First-principles data

the hcp Ru Σ13 (31-40)[0001] symmetric tilt grain boundary containing B (on a Ru site at a distance of 0.6 Å from the grain boundary plane, 1 solute atom per 0.83 nm² of boundary) was studied in DFT (r2SCAN) (remark: this method missed its lab check), where its energy change on moving the solute from an interstitial site in bulk Ru to the segregation site equals -1.23 eV.